Calculated properties

r²SCAN predicts that La3RhCu [P21/c] has a mean Bader basin volume (La) of 27.6 Å³, a mean Bader basin volume (Rh) of 29.2 Å³ and a mean Bader basin volume (Cu) of 27.9 Å³.

r²SCAN predicts that Y3CoSi2 [Pnma] has a mean Bader basin volume (Y) of 17.2 Å³, a mean Bader basin volume (Co) of 19.6 Å³ and a mean Bader basin volume (Si) of 30.1 Å³.

r²SCAN+rVV10 gives CsKGeBr4 [I4mm, no. 107] a mean Bader basin volume (Cs) of 39.2 Å³, a mean Bader basin volume (K) of 24.4 Å³, a mean Bader basin volume (Ge) of 16.7 Å³ and a mean Bader basin volume (Br) of 40.8 Å³.

r²SCAN predicts that U3Ni3Sb4 (uranium nickel antimonide) [I-43d, no. 220] has a mean Bader basin volume (U) of 21.1 Å³, a mean Bader basin volume (Ni) of 14.7 Å³ and a mean Bader basin volume (Sb) of 25.6 Å³.

r²SCAN+rVV10 predicts that InSe (indium monoselenide) [Pnnm, no. 58] has a mean Bader basin volume (In) of 22.3 Å³ and a mean Bader basin volume (Se) of 30.2 Å³.

r²SCAN+U+rVV10 predicts that Pb2VCl6 (lead vanadium chloride) [R-3, no. 148] has a mean Bader basin volume (Pb) of 25.6 Å³, a mean Bader basin volume (V) of 10.9 Å³ and a mean Bader basin volume (Cl) of 29.1 Å³.

r²SCAN gives TiRhAuZn intermetallic [P4mm, no. 99] a mean Bader basin volume (Ti) of 9.8 Å³, a mean Bader basin volume (Rh) of 18.4 Å³, a mean Bader basin volume (Au) of 21.0 Å³ and a mean Bader basin volume (Zn) of 11.6 Å³.

r²SCAN+rVV10 gives C16H8Fe3N2O9S2 [P-1, no. 2] a mean Bader basin volume (N) of 13.9 Å³, a mean Bader basin volume (H) of 5.7 Å³, a mean Bader basin volume (Fe) of 9.2 Å³, a mean Bader basin volume (C) of 9.8 Å³, a mean Bader basin volume (O) of 19.3 Å³ and a mean Bader basin volume (S) of 25.3 Å³.

r²SCAN gives CaMg8 [I4/mmm] a mean Bader basin volume (Ca) of 16.6 Å³ and a mean Bader basin volume (Mg) of 25.4 Å³.

r²SCAN gives Sr3Ir4Ga4 intermetallic [I-43m, no. 217] a mean Bader basin volume (Sr) of 19.1 Å³, a mean Bader basin volume (Ir) of 25.1 Å³ and a mean Bader basin volume (Ga) of 18.8 Å³.

r²SCAN gives Ba8Ni6N7 (barium nickel nitride) [C2/c, no. 15] a mean Bader basin volume (Ba) of 27.5 Å³, a mean Bader basin volume (Ni) of 20.8 Å³ and a mean Bader basin volume (N) of 15.5 Å³.

r²SCAN predicts that AcFeN3 (actinium iron nitride) [C2/m, no. 12] has a mean Bader basin volume (Fe) of 15.5 Å³, a mean Bader basin volume (Ac) of 25.0 Å³ and a mean Bader basin volume (N) of 14.9 Å³.

r²SCAN+U predicts that LiMnCrF6 (lithium manganese chromium fluoride) [P-31c, no. 163] has a mean Bader basin volume (Li) of 3.4 Å³, a mean Bader basin volume (Mn) of 10.1 Å³, a mean Bader basin volume (Cr) of 7.5 Å³ and a mean Bader basin volume (F) of 13.8 Å³.

r²SCAN predicts that YFe2In intermetallic [Pmma, no. 51] has a mean Bader basin volume (Y) of 16.6 Å³, a mean Bader basin volume (Fe) of 15.2 Å³ and a mean Bader basin volume (In) of 28.3 Å³.

r²SCAN gives La3Co2Ga2 [Immm] a mean Bader basin volume (La) of 25.4 Å³, a mean Bader basin volume (Co) of 19.5 Å³ and a mean Bader basin volume (Ga) of 26.7 Å³.

r²SCAN+rVV10 gives C18H6S3 [P21] a mean Bader basin volume (C) of 10.0 Å³, a mean Bader basin volume (H) of 6.1 Å³ and a mean Bader basin volume (S) of 26.3 Å³.